* antiperovskite AlCe3C: r2SCAN average Ce vibrational frequency ωav 91 cm⁻¹, average Al vibrational frequency ωav 166 cm⁻¹, average C vibrational frequency ωav 305 cm⁻¹
* Zn2Ge3O8 (C2/m): r2SCAN maximum polar LO phonon wavenumber 761 cm⁻¹